Crystal & Space group & Method & HgTl$_{2}$SnI$_{4}$–HgIn$_{2}$SnI$_{4}$ mixing energy (C2/m endmembers as reference) [meV/atom] \\
\hline
monoclinic HgI$_{4}$InSnTl & #8 & r²SCAN+SOC & 0.182 \\